DFT results

Compound & Symmetry & Case & Functional & Result \\
\hline
BaSr3Zr4O12 & P-42m & +1% biaxial strain in the (001) plane, other dimensions held & PBEsol & energy relative to the unstrained cell 2.767 meV/atom; mean in-plane stress, positive in tension 3.258 GPa \\
EuLiP & P6₃/mmc & - & HSE06 & computed band gap 0.00 eV \\